[r2SCAN+SOC] Ca3(PO4)2 [Amm2]: valence-band spin splitting Δv = 0.00 meV, spin splitting of the conduction band = 0.00 meV
[r2SCAN+U] VSb4O12 [No. 1]: ratio of bulk to shear moduli (K/G) = 1.57, compressional wave velocity = 6.19 km/s, sound velocity vT (shear mode) = 3.63 km/s, Debye velocity = 4.03 km/s, Debye temperature = 524 K, κ_min = 1.4 W m⁻¹ K⁻¹
[r2SCAN] K2GeTe3O12 [No. 166]: energy above the ground-state hull = 0.0 meV atom⁻¹, cohesive energy = 4.00 eV/atom, ρ = 4.86 g/cm3, formation energy per atom including spin-orbit coupling = -1.403 eV/atom
[r2SCAN+rVV10] SrAg2InSe4 [No. 121]: centre of gravity of the occupied Se 4p states with respect to the Fermi energy = -2.71 eV
[r2SCAN] Ca4PdCu [No. 15]: imaginary part of the interband dielectric function at 3 eV = 3.6, imaginary part of the interband dielectric function at 5 eV = 3.1
[r2SCAN] Sc3Ge2S [Immm]: unscreened free-carrier plasma energy ħω_p = 3.73 eV, smallest principal Drude plasma energy ħω_p = 2.76 eV, position of the lowest plasmon resonance = 17.47 eV, opaque-surface solar absorptance α_sol = 52 %, luminous transmittance of a 10 nm thick film = 37 %, energy width ΔE of the hyperbolic window = 0.00 eV
[r2SCAN] MgNi4P2 [R-3m]: DOS(EF) = 0.54 per eV per atom
[r2SCAN] Ba3Pd4In7 [C2/m]: partial DOS of Ba 5d states at EF per eV and Ba atom = 0.44, partial DOS of Pd 4d states at EF per eV and Pd atom = 0.19, partial DOS of In 5s states at EF per eV and In atom = 0.047, partial DOS of In 5p states at EF per eV and In atom = 0.48